methyl-terminated amorphous SiO₂ with residual OH (2.8 Si-CH₃ and 1.4 OH per nm²), a model of SiOCH, H2O adsorbed on a full inhibitor layer of bis(dimethylamino)dimethylsilane (bound by SiMe2(NMe2)2 + H* → SiC4H12N* + C2H7N; 0.7 per nm²), 1.45 nm² supercell; r2SCAN+rVV10 (remark: one patch of a glass that a learned potential made; the slab may have a lower form); d(H_ads–O_surf), shortest 2.07 Å; net Bader charge of the adsorbed molecule -0.02 e